Simulation summary

HfTiS2Se2 in P-3m1, +1% biaxial strain in the (0001) plane; r²SCAN+D3(BJ); E_strained − E_unstrained: 1.829 meV per atom; average in-plane stress (tensile positive): 1.499 GPa
TaV7 in I4/mmm, no. 139, applied [001]–[100] shear of +3%; HSE06 (remark: doubtful: the k-mesh, or the interpolation on it, may be too coarse); E_strained − E_unstrained: -1.924 meV per atom; shear stress: -1.011 GPa
Pb5HgS6 in C2/m, -1.6% biaxial strain in the (001) plane; PBEsol; E_strained − E_unstrained: 3.078 meV per atom; average in-plane stress (tensile positive): -1.190 GPa
trirutile Bi2MgO6, uniaxial strain ∥ [110]: +3%, transverse dimensions constant; TM; E_strained − E_unstrained: 8.885 meV per atom; stress along the uniaxial loading direction (positive for tension): 7.678 GPa
nickel carbide in P6_322, no. 182, +2.25% biaxial (10-10) strain at constant perpendicular cell length; r2SCAN (remark: doubtful); E_strained − E_unstrained: 14.16 meV per atom
GePbSi in P-3m1, no. 164, -2.4% isotropic strain within the (0001) plane; HSE06 (remark: doubtful); E_strained − E_unstrained: 6.644 meV per atom
B3CFeMn3 in Pm, no. 6, +2.4% isotropic strain within the (001) plane; PET-OMat-S (machine-learned potential); E_strained − E_unstrained: 11.77 meV per atom; average in-plane stress (tensile positive): 9.557 GPa
zinc blende GeSi, -1% axial strain in the [001] direction; GFN1-xTB (tight binding); E_strained − E_unstrained: 0.558 meV per atom; stress along the uniaxial loading direction (positive for tension): -0.757 GPa
CoMo15 in Pm-3m, no. 221, +0.75% axial strain in the [111] direction; EAM (force field); E_strained − E_unstrained: 0.756 meV per atom; stress along the uniaxial loading direction (positive for tension): 2.068 GPa
BrCsO3U in P2_1/m, no. 11, +1% axial strain in the [010] direction; r2SCAN; E_strained − E_unstrained: 0.589 meV per atom; stress along the uniaxial loading direction (positive for tension): 0.777 GPa
HfS4Se6Sn4 in P3m1, no. 156, +2% biaxial (0001) strain at constant perpendicular cell length; SevenNet-0+D3(BJ) (machine-learned potential); E_strained − E_unstrained: 7.457 meV per atom; average in-plane stress (tensile positive): 2.389 GPa
Al2Ga3InN6 in C222, no. 21, -3% isotropic strain within the (001) plane; r2SCAN; E_strained − E_unstrained: 18.09 meV per atom; average in-plane stress (tensile positive): -8.596 GPa